DFT results

amorphous SiO2 with a methylated surface, used as a model of SiOCH, having 2.8 Si-CH3 and 1.4 OH per square nanometer, reaction [CHO2]* + Ru(EtCp)2 → EtCp* + [CHO2]Ru(EtCp) (Ru(EtCp)2 = bis(ethylcyclopentadienyl)ruthenium) at a full inhibitor layer of HCOOH (bound by HCOOH + OH* → CHO2* + H2O; 1.4 per nm²), surface cell area 1.45 nm², p = 10 Pa
functional: transition-state theory on HSE06-D3(BJ)//r2SCAN+rVV10
remark: not checked against measurements; one patch of a glass that a learned potential made; the slab may have a lower form; with estimated vibrations
EA (Arrhenius) for volatile product desorption at 250 °C: 0.81 eV
log10 of the first-order rate constant for desorption of the gaseous product in s⁻¹ at 250 °C: 9.1

β-Si3N4(0001) with 6.0 OH/nm² and 6.0 NH/nm², reaction O-H* + HfCp2Cl2 → O-Hf(C5H5)2Cl* + HCl (HfCp2Cl2 = dichlorobis(cyclopentadienyl)hafnium), surface cell area 1.50 nm², p = 10 Pa
functional: transition-state theory on optB88-vdW//r2SCAN+rVV10
remark: not checked against measurements; the slab has a lower form
EA (Arrhenius) for volatile product desorption at 250 °C: 0.31 eV
log10 of the first-order rate constant for desorption of the gaseous product in s⁻¹ at 250 °C: 12.1